tetragonal dysprosium rhenium platinum silicide Dy2RePt3Si4 (space group P-4m2) / PBEsol+SOC / theoretical band gap 0.00 eV
rhombohedral CdInAsTe (space group R3m) / PBEsol0 / volume 30.3 Å^3/atom
HfSn2PtS8 (space group P2/m), on the lattice of HfSn2PtSe8 / HSE06+D3(BJ) / theoretical band gap 1.54 eV
cubic iron cobalt nitride FeCo3N (space group Pm-3m), uniaxially strained by +2.4% along [110] / LDA (VWN) / magnetization M 1.44 μ_B/atom
monoclinic barium metaphosphate (BaP2O6) (space group C2/c), lattice fixed to that of BaAs2O6 / DFT (r2SCAN) / effective mass of electrons 0.57 m0
rhombohedral thallium chromium fluoride TlCrF6 (space group R-3), (0001) biaxial strain, ε = +0.75% / DFT (PBEsol) / out-of-plane strain ε⊥ for the (0001) orientation -0.605 %
monoclinic tungsten aluminum indium sulfide W2AlInS8 (space group C2/m), ordered C2/m structure with 100% unlike-atom pairs / B1WC (remark: doubtful: it includes the strain energy of another functional's geometry) / ΔE relative to the Cm configuration -0.175 meV per atom
CaCu5-type lanthanum pentanickel / DFT (PBEsol) / ΔHf -0.27 eV atom⁻¹; vs experimental value: formation enthalpy = -161.4 kJ/mol (298 K, Al solution calorimetry)